Compound  Case  Functional  Nearest-neighbor P-Ni distance (shortest) [Å]  Nearest-neighbor P-Al distance (shortest) [Å]  Increase in normal expansion over the pure, solute-free grain boundary [Å]
substitutional P on the Al site at the Σ5(310)[001] symmetric tilt grain boundary of CsCl-type NiAl  1.29 solute atoms per nm²  r²SCAN  2.24  2.43  -0.05